shorted capacitor of tetragonal (P4mm) PbTiO<sub>3</sub> (001) on SrO-ended SrRuO<sub>3</sub>(001) and under Al(001), 17 cation planes thick, ending in TiO2, cubic perovskite SrRuO3 and fcc Al strained to fit the film, abrupt single-domain model, polarized away from the top interface, at the interface that the polarization points away from by r2SCAN+rVV10 (remark: not checked against measurements; an electrode reconstructed) -> 2D density of O(film)···Al(electrode) close contacts 13.3 per nm², shortest distance from a film oxygen atom to an electrode aluminum atom 1.84 angstrom, avg. contact length, film O to electrode Al 1.84 angstrom, 2D density of Ti(film)···Al(electrode) close contacts 26.6 per nm², shortest distance from a film titanium atom to an electrode aluminum atom 3.00 angstrom, avg. contact length, film Ti to electrode Al 3.00 angstrom